With RPBE, we obtain for beta-BMo(111) surface (#63) a RPBE adsorption energy of N of -0.78 eV.

Calculations on tetragonal Si₂W(110) surface with RPBE yield a RPBE adsorption energy of N of -0.59 eV, a RPBE adsorption energy of O of -0.65 eV and a RPBE adsorption energy of N relative to that of O of 0.064 eV.

Calculations on CrB-type SiY(010) surface with RPBE yield a RPBE adsorption energy of N of -0.62 eV.

With RPBE, we obtain for AsCoP(100) surface (#14) a RPBE adsorption energy of N of 1.47 eV.

With RPBE, we obtain for the (0001) surface of CrNb3S6 (P6322) a RPBE adsorption energy of N of 0.23 eV.

Calculations on Sc3SiTe2 (C2/m) with RPBE yield a RPBE adsorption energy of N of -0.79 eV.

Calculations on L10 AlMn(101) surface with RPBE yield a RPBE adsorption energy of N of -0.45 eV.

With RPBE, we obtain for GaOSr₃(100) surface (#221) a RPBE adsorption energy of N of -0.77 eV.

Calculations on S₂Tm₃(01-15) surface (#166) with RPBE yield a RPBE adsorption energy of N of -2.75 eV.

With RPBE, we obtain for Au₃Cr(111) surface (#221) (slab: large) a RPBE adsorption energy of N of 1.02 eV.

Calculations on Ge₂Sc₃(211) surface (#127) with RPBE yield a RPBE adsorption energy of N of -2.75 eV.

Calculations on the (12-31) surface of Sc2Co12P7 (P-6) with RPBE yield a RPBE adsorption energy of N of -0.46 eV.

Calculations on Bi₃La₂SnZn(112) surface (#115) with RPBE yield a RPBE adsorption energy of N of -0.20 eV.

Calculations on inverse perovskite InNTi₃(100) surface with RPBE yield a RPBE adsorption energy of N of -3.37 eV.

With RPBE, we obtain for IrRu₂(103) surface (#139) a RPBE adsorption energy of N of -0.96 eV.

With RPBE, we obtain for AlMnPt(10-12) surface (#194) (slab: large) a RPBE adsorption energy of N of -0.56 eV, a RPBE adsorption energy of O of -1.10 eV and a RPBE adsorption energy of N relative to that of O of 0.54 eV.